DFT results

NbReNi2B2 (Pmn2_1, orthorhombic) was studied in DFT-PBE, where its ΔHf equals -0.44 eV/atom.
NH4SiBr3 (R3c, rhombohedral) was studied in r2SCAN+rVV10, where its computed minimum direct band gap equals 1.31 eV.
MgV2B6 (P6/mmm, hexagonal) was studied in DFT (r2SCAN), where its bulk modulus K equals 242 GPa.
D023 MnPd3 was studied in DFT (r2SCAN), where its magnetic moment equals 0.00 Bohr magnetons per atom.